| Crystal | Symmetry | Case | Functional | Remark | Result |
|---|---|---|---|---|---|
| 4H-SiC | - | vacant carbon site, in its lowest form at each charge | DFT-HSE06 | not checked against measurements | change in defect formation energy at -1.5% volumetric strain under hydrostatic deformation, charge state +1, Fermi level at the VBM -32 meV; change in defect formation energy at +1.5% volumetric strain under hydrostatic deformation, charge state +1, Fermi level at the VBM 21 meV; E_form(ε_biax = +2%) − E_form(ε_biax = 0), (001) plane, q = +1, E_F = E_V 92 meV; formation enthalpy change of the defect in charge state +1 with uniaxial loading along [100] to -1% strain, preferred orientation, Fermi energy at the valence-band edge -17 meV; formation enthalpy change of the defect in charge state +1 with uniaxial loading along [100] to +1% strain, preferred orientation, Fermi energy at the valence-band edge 20 meV |
| otherwise H-covered diamond(001)-2×1 | - | reaction Cl* + H* → HCl(g) (recombinative desorption) at the two atoms of one dimer (C-Cl and C-H), 1.01 nm² cell | r2SCAN+rVV10 | not checked against measurements | reaction energy to the separated products 3.23 eV |
| GeH4 adsorbed on bare Si0.5Ge0.5(100), with buckled dimers (p(2×2)) | - | coverage 0.82 per nm², intact | r2SCAN+rVV10 | one random arrangement of the alloy | min. d(H–Si), adsorbate H to surface Si 1.78 Å; largest Δr(Ge–H) upon adsorption 0.106 Å |
| O₃ on the (111) surface of iridium | - | - | r2SCAN+rVV10//rev-vdW-DF2 | the same calculation in rev-vdW-DF2 missed its lab check; some starts fell apart, so it may be short-lived | E_ad (negative = bound) -3.07 eV; E_f (vs. H₂O(g), H₂(g)) 6.19 eV |
| amorphous In-Ga oxide (In:Ga = 1:2) | - | In atom (neighbours O at 2.05, 2.12, 2.13, 2.13 and 2.32 Å; nearest metal In at 3.35 Å; 3.89 Å from the defect) at an O vacancy holding one H (charge 0; as H on metal; the missing O was bonded to 3 In and 1 Ga; nearest metals Ga at 1.8 Å, In at 2.2 Å, In at 2.4 Å, In at 2.8 Å and Ga at 3.0 Å) | HSE06 on r2SCAN geometries | a learned potential made the glass; this form is never the stable one in HSE06 | s contribution to the local spin moment in the PAW sphere 0.003 electrons; on-site p spin magnetisation within the PAW radius 0.002 electrons; d-projected spin population within the atomic PAW sphere 0.000 electrons |
| gas-phase ion-pair formation e⁻ + HfCp(OH)3 → HfCp(OH)2⁺ + OH⁻ + e⁻ | - | - | PBE0-D3(BJ)//ωB97X-D3(BJ) | not checked against measurements | thermodynamic threshold energy at 0 K 9.47 eV |
| clean Ru(0001) surface | - | reaction SiH3(nBu) → SiH2(nBu)* + H* (SiH3(nBu) = butylsilane), 1.01 nm² cell | optB88-vdW//r2SCAN+rVV10 | not checked against measurements; other bonds change too | final-state energy with products adsorbed, relative to reactants at infinite separation -3.30 eV |
| gas-phase dissociation SiCl3(acac) → SiCl2(acac) + Cl | - | acac: acetylacetonato | ωB97M-V//ωB97X-D3(BJ) | not checked against measurements | BDE(0 K) 2.94 eV |
| TiSi2 | Fddd | free-standing 1.7 nm thick (001) film, with a the shortest axis and c the longest, 8 atomic layers, with 5.1 H atoms/nm² adsorbed in an ordered layer on the top face, 300 K, current along [1-10] | RPBE on rescaled r2SCAN geometries | not checked against measurements | ballistic conductance per unit width 9.60 G₀/nm; ballistic Landauer conductance per cross-sectional area G/A 0.432 ×10¹⁵ S/m²; ballistic conductance per unit area normalised by its bulk value 0.705; (σ/τ)/(σ/τ)_bulk at equal constant τ 0.440; ballistic conductance relative to the clean film along the same crystal direction 0.914 |
| reduced-density amorphous InGaZnO₄ (ρ = 4.75 g cm⁻³) | - | Ga atom (bonded to 4 O; 3.55 Å from the defect) at an O vacancy holding one H (charge -1; as H on metal; the missing O was bonded to 2 In and 1 Ga; nearest metals Ga at 1.7 Å, In at 2.6 Å, Ga at 3.2 Å, Zn at 3.3 Å and In at 3.5 Å) | HSE06 on r2SCAN geometries | such values missed their lab check; a learned potential made the glass; it may ionize in a larger cell; metals trap two of the electrons, and in HSE06 such forms are almost never as stable as charge +1 | ⁷¹Ga quadrupole coupling C_Q (eQV_zz/h) -18.1 MHz |
| atomic H adsorbed on Ni/Si-terminated NiSi(111) precovered with 10.4 Si per nm² | - | 1.16 nm² cell | r2SCAN+rVV10//rev-vdW-DF2 | the same calculation in rev-vdW-DF2 missed its lab check on clean surfaces | formation energy relative to H₂(g) -0.88 eV; change in adsorbate binding energy from the clean surface (positive = weakened, negative = strengthened) -0.14 eV |
| a 2-atom Ti cluster on α-cristobalite SiO2(101) with 4.9 single silanols per nm² | - | lowest form found, unreacted with the surface | r2SCAN+rVV10 | this method missed its lab check; may include a change of the surface itself; an atom lies within the surface; rests on an intact structure that is metastable against reacting with the surface; the flat form isn't level | energy gain per atom on clustering of isolated adatoms (positive if clustering is favorable) 1.33 eV; adatom detachment energy (one atom, final state an isolated adatom) 2.66 eV; E_f/atom, referenced to the bulk metal 2.59 eV; cohesive energy per atom of the adsorbed cluster, including its bonding to the surface, vs. free atoms (positive = bound) 2.28 eV |
| amorphous phase of In-Ga-Zn-O with 1:3:2 cation stoichiometry | - | O atom (bonded to 2 Ga and 1 Zn; 3.34 Å from the defect) at an O vacancy (charge 0; the missing O was bonded to 2 Ga and 1 Zn; nearest metals Ga at 1.6 Å, Ga at 1.7 Å, Zn at 1.8 Å, Ga at 3.7 Å and Zn at 3.9 Å) | LAK on r2SCAN geometries | such values missed their lab check; a learned potential made the glass | electric quadrupole coupling constant C_Q of the O-17 nucleus 5.11 MHz |
| TiHNCl adsorbate on the N/Ti-terminated TiN(100) facet | - | - | rev-vdW-DF2 | this method missed its lab check | formation energy ΔE_f with respect to solid titanium and gaseous HCl, NH₃ and H₂ -2.70 eV |
| parallel bilayer of BN in Ab Ab stacking | - | sites lettered from the bottom, anions in capitals | r2SCAN+rVV10 | not checked against measurements | energy relative to Ab Bc stacking 28.33 meV per unit cell; van der Waals gap (distance between facing atomic planes) 3.578 Å |
| the gas-phase reaction HfCl4 + SiH(NH2)3 → HfHCl3 + SiCl(NH2)3 | - | second reactant: a molecular model of a hydride on nitride; surface modeled: silicon nitride | transition-state theory with Eckart tunneling on ωB97M-V//ωB97X-D3(BJ) | not checked against measurements; in ωB97M-V at 300 °C it's limited by the products' separation, so only an upper bound; the pair has a much lower bound form, so the molecule may stay on the site instead; another of the model's groups binds in the highest saddle, which may lie too low; a lower saddle may exist; overstated, as the saddle lies below the reactants; the pair may be trapped as a complex | log10 of the reaction efficiency k/k_coll at 100 °C in the high-pressure limit -10.2; log10 of the reaction efficiency k/k_coll at 200 °C in the high-pressure limit -7.9; log10 of the reaction efficiency k/k_coll at 300 °C in the high-pressure limit -6.5; log10 of the reaction efficiency k/k_coll at 400 °C in the high-pressure limit -6.1 |
| surface reaction SiH₃N(C(CH₃)(NCH(CH₃)₂))(CH(CH₃)₂)(ads) → SiH₂N(C(CH₃)(NCH(CH₃)₂))(CH(CH₃)₂)(ads) + H(ads) on CoSi(100) with Co/Si termination | - | - | r2SCAN+rVV10//rev-vdW-DF2 | not checked against measurements; the slab's lower magnetic state isn't used | reaction energy relative to isolated adsorbed species, without coadsorbate interactions -0.13 eV |
| H-passivated InN(0001) | - | reaction Mg(C5H5)2(g) + H* → MgC5H5* + C5H6(g) (exchange with a surface group; the molecule's C atom bonds to the surface group's H atom, and the rest of the molecule stays on the surface) at a surface In atom, H on three top atoms in four, 1.30 nm² cell | r2SCAN+rVV10 | not checked against measurements | energy of adsorption before reaction, with negative values for bound states -1.12 eV; energy of reaction between isolated reactants and isolated products 0.06 eV; reaction energy from separated reactants to adsorbed products, before desorption -0.53 eV; energy required to desorb the gaseous product 0.58 eV |
| stack of α-In2Se3-type In2S3 (fourfold side up), α-In2Se3-type In2S3 (fourfold side up) and α-In2Se3-type In2S3 (fourfold side down) (bottom to top) in AcBbA BaCcB CaAbC stacking | - | sites lettered from the bottom, anions in capitals | r2SCAN+rVV10 | not checked against measurements; rough, as the gap is nearly or fully closed | contribution of layer 2 from the bottom to the conduction band minimum 50 %; contribution of layer 3 from the bottom to the conduction band minimum 47 % |
| Os₃ScB₄ | Cmcm | r2SCAN structure, axes a < c < b | r2SCAN+SOC | - | average carrier speed at the Fermi level 4.11 ×10⁵ m/s |
| the reaction IrCl(CO)3* + AlI3* → Ir(CO)3* + AlClI3* on Al/Ir-terminated IrAl(110) | - | - | harmonic transition-state theory on RPBE//rev-vdW-DF2 | a bond is so stretched that an adsorbate may be little more than its pieces; the barrier may be far too high, as the path may not begin at the reactant's lowest pose; only an estimate, as no saddle converged | base-10 logarithm of the per-site reverse rate constant in s⁻¹ at 300 °C and unit coverages -2.9 |
| reaction Mo(N(CH3)2)2* + O* → Mo(CH3NCH2)(N(CH3)2)* + OH* on Mo(321) | - | - | rev-vdW-DF2 | - | d_TS(C-H), breaking bond 1.46 Å; H···O distance in the TS geometry (bond making) 1.21 Å; transition-state imaginary-mode wavenumber with immobile slab atoms, sign dropped 1312 cm^-1; net charge on the adsorbate at the saddle point (Bader partitioning) -1.34 e; ΔE_ZPE‡ for the forward reaction -0.12 eV |
| 2 Ru(CO)₄ (g) + 3 SiH₃N(CH₃)₂ (g) → Ru₂Si₃ (s) + 3 CH₃NCH₂ (g) + 8 CO (g) + 6 H₂ (g) | - | - | RPBE//rev-vdW-DF2 | this method missed its lab check, putting depositions too far uphill | reaction energy (electronic) 4.63 eV; ΔG_rxn (200 °C, each gas at 1 bar) -3.68 eV; ΔG_rxn (300 °C, each gas at 1 bar) -5.19 eV; ΔG_rxn (400 °C, each gas at 1 bar) -6.69 eV |
| a-Si₃N₄ with 4.3 NH₂/nm² and 4.3 NH/nm² | - | reaction N-H* + MoO2(acac)2 → N-MoO2(acac)* + Hacac (MoO2(acac)2 = bis(acetylacetonato)dioxomolybdenum) at a full inhibitor layer of acetylacetone (enol) (bound by Hacac + NH2* → C5H7O2* + NH3; 3.4 per nm²), 1.16 nm² cell, gas at 10 Pa | transition-state theory on optB88-vdW//r2SCAN+rVV10 | not checked against measurements; from a constrained structure, not a true saddle; its edge-sharing tetrahedra may be unusually reactive; one patch of a glass that a learned potential made; the slab has a lower form; with estimated vibrations | log10 of the reactive sticking coefficient at 250 °C -40.0 |
| Al₃V | I4/mmm | (110)-oriented surface, outer planes as cut: Al2/AlV/Al2/AlV at depths of 0.0/1.3/2.7/4.0 Å, axes: 3.8 × 3.8 × 8.3 Å | RPBE//rev-vdW-DF2 | not checked against measurements | surface energy γ (at mid-range chemical potentials) 1.24 J/m^2 |
| wurtzite-structure AlN with 16.7% of its cation sites occupied by La | - | (0001) film at -2% biaxial strain, one quasi-random Al40La8N48 cell, lowest unconstrained path found for polarization reversal in 48 formula units | DFT (LDA) | not checked against measurements | ferroelectric switching barrier 46.7 meV per formula unit |
| initially bare monoclinic HfO2(-111), after adsorbing 3.1 HCl per nm² | - | 1.31 nm² cell | RPBE//r2SCAN+rVV10 | a rebuilt layer, which a real surface needn't reach | ΔE_vac vs. the unmodified surface (referenced to the potential deep in the slab) 0.78 eV |
| Si vacancy near the interface of pseudomorphic Si₀.₅Ge₀.₅ on Si(001) | - | 3.5 Å into the Si0.5Ge0.5 from interface 1, at a site bonded to 2 Ge + 2 Si | HISS | one site in one model; shallow levels aren't counted | charge state with minimum formation energy at the Si₀.₅Ge₀.₅ VBM 0.00 e; stable charge q at the Si₀.₅Ge₀.₅ conduction-band edge Fermi level position -2 e |
| amorphous silicon oxycarbide with 9% C and no H (modelled as Si42C10O64) | - | reaction Si-C + H2O → Si-OH + H-C of one molecule with one Si-C bond, at one 1.98 Å bond picked for a low product, with the attacked Si bonded to 3 O and 1 C, and the leaving C to 4 Si at angles of 108°, 108° and 120° to the bond | PBE0-D3(BJ) on r2SCAN+rVV10 geometries | the same calculation in r2SCAN+rVV10 missed its lab check on reaction energies; the glass is a bond-switching model | energy of the product minus that of the free molecule plus the empty glass -2.01 eV |
| In interstitial in a-Si₄O₅N₂ | - | charge +1, Fermi level at mid-gap, mean over cells' lowest sites | HSE06 on r2SCAN geometries | not checked against measurements; a learned potential made the glass | solution energy relative to an isolated In atom -1.66 eV |
| amorphous In-Ga-Zn oxide (In:Ga:Zn = 2:1:2) | - | In atom (neighbours O at 2.02, 2.10, 2.20, 2.37 and 2.42 Å; nearest metal Zn at 3.15 Å; 2.07 Å from the defect) at an O vacancy (charge +2; the missing O was bonded to 2 In and 1 Zn; nearest metals In at 2.1 Å, In at 2.4 Å, Zn at 2.7 Å, Ga at 3.1 Å and Zn at 3.4 Å) | LAK on r2SCAN geometries | such values missed their lab check, which had only other elements; a learned potential made the glass | ¹¹⁵In nuclear quadrupole coupling constant (C_Q) -317 MHz; electric field gradient asymmetry parameter 0.63 |
| Ge | - | fluorine interstitial next to a hydrogen interstitial, at the measured lattice, charge 0, C3v symmetry, local vibrational mode: the 3rd highest of 3, a bend or wag of H across its bonds to Ge and Ge, 2-fold degenerate | RPBE | the structure may be metastable in r2SCAN | harmonic vibrational frequency (64-site supercell, single k-point) 347 cm^-1 |